First-principles data

InGa3Se4 [P2/m], sheet, 1 layer
functional: HSE06+D3
remark: doubtful
E_vac − E_VBM: 6.41 eV

monoclinic SrCuInSe3 [#11], (010)-oriented surface, 4.0 Å film
functional: HISS+SOC
E_vac − E_VBM: 6.09 eV

tetragonal GaTaO4 [#109], (100)-oriented surface, 9.8 Å film
functional: DFT (r2SCAN)
E_vac − E_VBM: 7.67 eV

monoclinic Bi3AsS3 [#11], (010)-oriented surface, 8.2 Å film
functional: DFT-PBEsol
E_vac − E_VBM: 4.95 eV